DFT results

| Crystal | Symmetry | Theory | Remark | Energy of mixing from AlP and GaP in the F-43m structure [meV/atom] |
|---|---|---|---|---|
| aluminum gallium phosphide (AlGaP$_{2}$) | P-4m2, tetragonal | revPBE+D3 | doubtful: it includes the strain energy of another functional's geometry | 1.858 |